With PBEsol, we obtain for a 2-atom Cu cluster on α-cristobalite SiO2(101) with 4.9 Si-CH3 per nm² (unreacted with the surface) (remark: the same calculation in r2SCAN+rVV10 missed its lab check) an energy of the heaped or upright form less the flat-lying form of -0.20 eV. Calculations on a cluster of 6 Mn atoms on a MoS2 monolayer (unreacted with the surface) with r²SCAN+rVV10 (remark: this method missed its lab check) yield an energy of the heaped or upright form less the flat-lying form of -0.16 eV.